First-principles data

cubic RuCs2Cl6 (Fm-3m, cubic), +0.75% strain applied along the [001] axis by CHGNet 0.3.0 (machine-learned potential) → energy difference ΔE with respect to the unstrained lattice 0.044 meV per atom, uniaxial normal stress (compression negative) 0.050 GPa
Li2HgGa2As (P3m1), on the lattice of Li2InGa2As by DFT-PBEsol → D(E) averaged from about 0.2 eV below to about 0.2 eV above E_F 0.245 states/eV per atom